According to optB86b-vdW, a heterostructure of monolayer SnSe2 on polar monolayer CuInP2Se6 (cells: √3×√3 on 1×1, rotation: 30°, strained to fit: polar layer, its dipole: toward SnSe2, its contact side: with Cu) (remark: not checked against measurements) has an interlayer cohesive energy of 21.33 meV/Å^2, a vdW gap d_vdW (atomic plane to atomic plane) of 3.040 Å and a V(top vacuum) − V(bottom vacuum) of 0.106 V.
According to rev-vdW-DF2//r2SCAN+rVV10, H2 adsorbed on a full inhibitor layer of bis(dimethylamino)dimethylsilane (bound by SiMe2(NMe2)2 + H* → SiC4H12N* + C2H7N; 2.0 per nm²) on a-TiO2 (4.1 OH/nm²) (surface cell area 1.46 nm²) (remark: r2SCAN+rVV10 missed its lab check on layers' densities and losses; one patch of a glass that a learned potential made) has a molecular adsorption energy (negative if bound) of -0.04 eV.
According to PBEsol, H atoms randomly occupying interstitial sites in ruthenium aluminide (RuAl) (space group Pm-3m) (defect-to-lattice-site ratio 6.1:100) has an electronic density of states at the Fermi energy, N(E_F) of 0.71 states/(eV atom).
According to B2GP-PLYP-D3(BJ)//ωB97X-D3(BJ), dissociative electron attachment to gas-phase In(NCO)2 producing In(NCO)⁻ and NCO (remark: not checked against measurements) has a 0 K thermochemical threshold energy of 1.17 eV.
According to HSE06, the complex formed by a Hf-on-In substitution and a Li-on-Zn substitution in IGZO (InGaZnO4) (space group P2/m) (cation-ordered structure, lowest-energy configuration for each charge state) (remark: the pair may not be bound; the supercell may bias an open shell's anisotropy; a charge isn't stable at this strain; not checked against measurements) has a CTL (+2/+1) referenced to the valence band edge, +2% in-plane biaxial strain on (001) of -0.051 eV.
According to RPBE//rev-vdW-DF2, Rh(C2H4)2 adsorbed on Rh(111) (remark: the same calculation in rev-vdW-DF2 missed its lab check) has a formation energy relative to Rh(s), CH4(g) and H2(g) of 4.81 eV.
At the rev-vdW-DF2 level, atomic O on the Si-terminated C54-TiSi2(111) surface (axes a < b < c, 1.5 O atoms/nm², most stable site) (remark: this method missed its lab check on pure metals; the clean surface is partly reconstructed) shows an adsorption energy E_ad of oxygen with μ_O = E(H2O) − E(H2) (gas-phase molecules, E_ad < 0 exothermic) of -1.16 eV.
At the transition-state theory on HSE06-D3(BJ)//r2SCAN+rVV10 level, bis(ethylcyclopentadienyl)ruthenium adsorbed on a full inhibitor layer of bis(dimethylamino)dimethylsilane (bound by SiMe2(NMe2)2 + H* → SiC4H12N* + C2H7N; 2.1 per nm²), less one molecule per cell, on amorphous SiO2 with 4.1 OH per nm² (1.45 nm² cell, gas at 10 Pa) (remark: not checked against measurements; one patch of a glass that a learned potential made; the reference layer relaxed to a lower form; the slab has a lower form; with estimated vibrations) shows a log10 of the fractional coverage of physisorbed or chemisorbed intact molecules in equilibrium with the gas at 250 °C, not counting reactions of -5.2.
According to r2SCAN on HSE06 geometries, a Ga interstitial in zincblende gallium phosphide (charge +2, spin 1/2, about Td symmetry, nucleus: Ga with 4 P at 2.41 Å and 6 Ga at 2.87 Å, part of the defect and with the most spin) (remark: the isotropic part lacks core polarization; in a test radical the isotropic part was over 25% off the all-electron value) has a ⁶⁹Ga isotropic hyperfine coupling of 4144 MHz and a b(⁶⁹Ga) (axial hf term, A∥ = a + 2b) of 0.00 MHz.
According to DD-PBE0, substitutional F at the O site in a-InGaZnO with In:Ga:Zn = 4:1:1 (O site originally coordinated by Zn (2.02 Å) and three In (2.16, 2.16 and 2.39 Å)) (remark: a learned potential made the glass; not checked against measurements; one site in one model) has a transition level (+/-) below E_c of -0.50 eV.
According to LAK ΔSCF on r2SCAN geometries, a Zn atom (with a share of the trapped electrons; neighbours O at 1.95, 2.02 and 2.27 Å; nearest metal In at 2.60 Å; 3.53 Å from the defect) at interstitial H (charge -1; as a hydroxyl; nearest metals Zn at 2.4 Å, Zn at 2.5 Å, Zn at 2.6 Å, Ga at 2.6 Å and Zn at 3.0 Å) in In-Ga-Zn oxide (amorphous, 1:3:6 metal atomic ratio) (remark: not checked against measurements; a learned potential made the glass; metals trap two of the electrons, and in HSE06 such forms are almost never as stable as charge +1; includes a lasting rearrangement of the glass; without the cell's charged background, about 0.2 eV higher per unit of positive charge) has a Zn 2p chemical shift in binding energy, referenced to the average of all Zn sites in the defect-free film of -0.06 eV.
At the harmonic transition-state theory on optB88-vdW//rev-vdW-DF2 level, CH3CH(CH3)CH2C(CH3)CH3* dissociation to CH3CH(CH3)CHC(CH3)CH3* + H* at the (10-11) surface of ruthenium (remark: the same calculation in rev-vdW-DF2 missed its lab check on barriers) shows a log10 k_fwd (s⁻¹) at 200 °C of 12.6, a log10 k_fwd (s⁻¹) at 300 °C of 12.7, a log10 k_fwd (s⁻¹) at 400 °C of 12.8 and a 300 °C reverse rate constant per site at unit coverages, log10(k/s⁻¹) of 7.4.
According to transition-state theory on rev-vdW-DF2//r2SCAN+rVV10, tetrakis(dimethylamido)hafnium adsorbed on a full inhibitor layer of 1,3-dimethylimidazol-2-ylidene (bound by IMe → C5H7N2* + ½ H2; 3.4 per nm²), less one molecule per cell, on pristine W(110) (surface cell area 1.48 nm²) (remark: not checked against measurements; with estimated vibrations) has an Arrhenius E_des for intact molecular desorption at 250 °C of 0.74 eV, a log10 of the rate coefficient for molecular desorption in s⁻¹ at 150 °C of 10.3, a log10 of the rate coefficient for molecular desorption in s⁻¹ at 250 °C of 12.0 and a log10 of the rate coefficient for molecular desorption in s⁻¹ at 350 °C of 13.1.
According to ωB97M-V//ωB97X-D3(BJ), the gas-phase dissociation Zr(MeCp)2Me(OMe)⁻ → Zr(MeCp)2Me + OCH3⁻ (remark: not checked against measurements; the ion is at best metastable) has a ΔE of dissociation at 0 K of 2.83 eV.
At the transition-state theory on RPBE with r2SCAN+rVV10's prefactor level, a single adsorbed Cu atom on Cu(100) surface-alloyed with Si to 25% of the top layer (remark: not checked against measurements; the added element's arrangement is assumed; the prefactor is assumed, and may be tenfold off; only a scale, as the barrier is under 3 kT) shows an adatom-surface atom exchange rate per path at 400 °C of 4.2e+11 s⁻¹.
At the PBEsol + transition-state theory with r2SCAN vibrations level, Rh2Si (space group Pnma) (0.2 at.% Rh-rich) (remark: the same calculation in r2SCAN missed its lab check on diffusion in compounds; a lower path may exist) shows an E_a of the net-transport (non-tracer) diffusivity of Si along a at 300 °C of 3.40 eV, a base-10 logarithm of the net-transport diffusion coefficient of silicon along [100], as distinct from its tracer value, in cm²/s at 100 °C of -48.5, a base-10 logarithm of the net-transport diffusion coefficient of silicon along [100], as distinct from its tracer value, in cm²/s at 300 °C of -32.6 and a base-10 logarithm of the net-transport diffusion coefficient of silicon along [100], as distinct from its tracer value, in cm²/s at 400 °C of -28.2.